Simulation summary

r²SCAN+U run on monoclinic Ge2Li36Ni9O31 in C2, no. 5 finished: density = 3.29 g/cm³, energy above competing phases = 54 meV/atom
r²SCAN+rVV10 run on Na2PdTe2 in Cmc21 finished: bulk modulus = 30 GPa
DFT-r2SCAN run on In4AlN5 in I-4 finished: density = 6.42 g/cm³, energy above competing phases = 32 meV/atom, cohesive energy = 4.09 eV/atom
r²SCAN+rVV10 run on trigonal Ni3Sb4Ti in P3m1, no. 156 finished: energy of formation = -0.32 eV per atom
r²SCAN+DMFT at 600 K with a fixed double counting, paramagnetic run on orthorhombic GaMoN4Zn2 in Pmn21, no. 31, double counting: fixed, bands: r2scan, kelvin: 600 finished: paramagnet's gap by DMFT = 0.0 eV, paramagnet's largest lasting local moment along one axis by DMFT = 0.70 μB, largest instantaneous local moment along one axis by DMFT = 1.73 μB
RPBE run on Ca11La3Sm2O14 in P4mm, compare: mixture (remark: 4f moments left out) finished: largest moment on an atom in RPBE = 0.09 μB
DFT-r2SCAN run on MgScAlHfO6 in R3, (0001) surface finished: surface energy = 1.52 J/m²
DFT-r2SCAN run on tetragonal AgGa2Pd in P4/mmm, no. 123 finished: net moment = 0.00 μB per atom
DFT-r2SCAN run on cubic thulium(III) sulfide in Ia-3, no. 206 finished: density = 5.92 g/cm³, energy above competing phases = -51 meV/atom [observed: Tm2S3 (Ho2S3 type, P21/m): density = 6.27 g/cm³]
DFT-HSE06 run on hexagonal molybdenum dioxide in P63/mmc, no. 194 finished: calculated least direct gap = 2.25 eV, calculated band gap with spin-orbit coupling = 1.18 eV
r²SCAN+rVV10 run on trigonal iron diselenide in P-3m1, no. 164 finished: net moment = 0.00 μB per atom
DFT-r2SCAN run on Al2WO5 in Pnnm finished: net moment = 0.00 μB per atom